First-principles data

Ti₃GaO [Cmcm, orthorhombic], (132)-oriented surface
functional: DFT-r2SCAN
work function: 3.78 eV

Hf₂Ta₂Al₃ [P6/mmm, hexagonal], (11-21)-oriented surface
functional: DFT-r2SCAN
work function: 4.24 eV

CoAlSi [P21/m], (010) surface, no spin
functional: DFT-r2SCAN
work function: 4.85 eV

Ti2Sn [P63/mmc], (10-12) surface
functional: DFT-r2SCAN
work function: 4.08 eV

MoCoSi [Pnma], (013) surface
functional: DFT-r2SCAN
work function: 4.54 eV

Ca₅Si₃F [I4/mcm, tetragonal], (100)-oriented surface
functional: DFT-r2SCAN
work function: 2.59 eV

Ti₆CN [P-31c, trigonal], (11-22)-oriented surface
functional: DFT-r2SCAN
work function: 4.08 eV

ZrInSn [I4₁/amd, tetragonal], (116)-oriented surface
functional: DFT-r2SCAN
work function: 4.10 eV

ZrPdPb [P6₃/mmc, hexagonal], (10-13)-oriented surface
functional: DFT-r2SCAN
work function: 3.86 eV

YPd₄Au₃ [Pmma, orthorhombic], (221)-oriented surface
functional: DFT-r2SCAN
work function: 4.36 eV

LaAg₂Al₃ [P6/mmm, hexagonal], (20-21)-oriented surface
functional: DFT-r2SCAN
work function: 3.82 eV

Sc₂TiN₃ [P-3m1, trigonal], (01-12)-oriented surface
functional: DFT-r2SCAN
work function: 2.47 eV